{"compound": "SiCl adsorbed on the Si-terminated C54-TiSi2(111) surface precovered with 17.6 Si atoms/nm²", "system": "supercell area of 1.36 nm²", "method": "rev-vdW-DF2", "remark": "the surface itself rearranges; the layer rearranges into a lower form than its reference; an adsorbed state may be short-lived; the layer has a lower arrangement that the search missed; the search may have missed a lower arrangement of the layer", "nearest-neighbour distance from adsorbate Si to surface Si [Å]": 2.35, "Si–Cl bond distance in the adsorbate [Å]": 2.10}
{"compound": "SiH2I on Si-terminated tetragonal MoSi2(112) with 12.1 preadsorbed O atoms per nm²", "system": "supercell area of 1.24 nm²", "method": "rev-vdW-DF2", "remark": "the surface itself rearranges; the layer has a lower arrangement that the search missed; may include a further rebuilding of the surface", "nearest-neighbour distance from adsorbate Si to surface Si [Å]": 2.40, "minimum adsorbate–surface I–Si distance [Å]": 2.84, "Si–H bond distance in the adsorbate [Å]": 1.49, "Si–I bond distance in the adsorbate [Å]": 2.55}